Calculated properties

compound, symmetry, system, method, remark, result
monoclinic HfO2, P21/c, "Y on Hf's site next to interstitial H, in its lowest form at each charge", hybrid DFT (HSE06), the pair may not be bound; not checked against measurements, "ε(0/-2) − E_VBM at ΔV/V = -1.5% (hydrostatic) 4.340 eV; ε(0/-2) − E_VBM at ΔV/V = +1.5% (hydrostatic) 4.281 eV; thermodynamic transition level ε(0/-2) relative to the valence band maximum under -2% biaxial strain in the (001) plane 4.362 eV; thermodynamic transition level ε(0/-2) relative to the valence band maximum under +2% biaxial strain in the (001) plane 4.257 eV; CTL (0/-2) referenced to the valence band edge at -1% strain, uniaxial loading along [100] 4.341 eV; CTL (0/-2) referenced to the valence band edge at +1% strain, uniaxial loading along [100] 4.257 eV"
beta-Ga2O3, C2/m, "Ir on Ga's site, in its lowest form at each charge", hybrid DFT (HSE06), the supercell may bias an open shell's anisotropy; not checked against measurements, "ε(+1/0) − E_VBM at ΔV/V = -1.5% (hydrostatic) 2.329 eV; ε(+1/0) − E_VBM at ΔV/V = +1.5% (hydrostatic) 2.298 eV; thermodynamic transition level ε(+1/0) relative to the valence band maximum under -2% biaxial strain in the (001) plane 2.365 eV; thermodynamic transition level ε(+1/0) relative to the valence band maximum under +2% biaxial strain in the (001) plane 2.166 eV; CTL (+1/0) referenced to the valence band edge at -1% strain, uniaxial loading along [100] 2.332 eV; CTL (+1/0) referenced to the valence band edge at +1% strain, uniaxial loading along [100] 2.294 eV"